Cd4MgTe5 [#119] by r²SCAN (remark: without LO-TO splitting) -> highest zone-center phonon frequency 267 cm⁻¹
CuGaSnTe4 [#82] by PBEsol -> elastic constant C44 21.67 GPa, Poisson's ratio (Hill average) 0.253, longitudinal speed of sound in a polycrystal 3.040 km/s, transverse speed of sound in a polycrystal 1.749 km/s, elastic Debye temperature 186.0 K